With PBEsol, we obtain for KYZrO₄ (P4̄2₁m) a B0 of 91 GPa.
With r²SCAN, we obtain for Li₅GaGe₂O₈ (P2₁) a B0 of 80 GPa.
Calculations on MgGa₂GeP₄ (I4̄) with r2SCAN+rVV10 yield a B0 of 81 GPa.
Calculations on Zr₁₀ON₁₀ (P3) with r²SCAN yield a B0 of 228 GPa.
With r²SCAN, we obtain for PdCdSb (F4̄3m) a B0 of 94 GPa.
With r²SCAN, we obtain for Ti₅MoSn₃ (P6₃/mcm) a B0 of 123 GPa.
Calculations on A15 Zr3Sn (Pm-3n) with r²SCAN yield a B0 of 106 GPa.
Calculations on AlHfO3F (Pc) with r²SCAN yield a B0 of 155 GPa.